DFT results

| formula | system | functional | remark | shortest bond length Ta-N [Å] | longest bond length Ta-N [Å] | height above the adsorbate-free surface's top heavy atom [Å] |
|---|---|---|---|---|---|---|
| fluorinated m-HfO2(-111) slab with 18.3 F atoms per nm² of surface | Ta atom (bonded to 5 N) of intact adsorbed Ta(NMe2)5, adsorption density 0.76 nm⁻² | r2SCAN+rVV10 | the surface is metastable, as it has a lower form; a bond of the surface opens | 1.94 | 2.26 | 3.6 |